compound; system; functional; remark; result
hydroxylated (001) face of monoclinic-phase HfO2 bearing 7.6 bridging OH groups per square nanometer; intact adsorbed EtOH, coverage 0.95 per nm²; r2SCAN on r2SCAN+rVV10 geometries; -; vacuum-level shift upon adsorption (vs. the adsorbate-free surface) -0.64 eV
metathesis reaction Ta(CH3O)5 + Zn(C2H5)2 → Ta(C2H5)(CH3O)4 + Zn(C2H5)(CH3O) in the gas phase; -; PBE0-D3(BJ)//ωB97X-D3(BJ); not checked against measurements; enthalpy change of the reaction at 298 K 74.0 kJ mol⁻¹